Computed values

[GGA-PBEsol] tantalum diffusion along the (11-22)[1-100] symmetric tilt grain boundary in hexagonal close-packed ruthenium (remark: the same calculation in r2SCAN missed its lab check): segregation energy, E_seg, with respect to the most stable bulk site in Ru (negative for attraction) = -0.37 eV